NbRuRhPt (Pmmm) by optB88-vdW → volume per atom 15 A^3/atom
calcium metaniobate (CaNb2O6) (C2/m) by DFT-HSE06 → theoretical direct band gap 5.276 eV
CaRhAl4Si2 (P4/mmm), fixed SrRhAl4Si2 cell by DFT (LDA) → N(E) within ~0.2 eV of E_F 0.228 states/eV per atom
NiAs-type aluminum phosphide, 4 GPa by GFN1-xTB (tight binding) → volume per atom 17 A^3/atom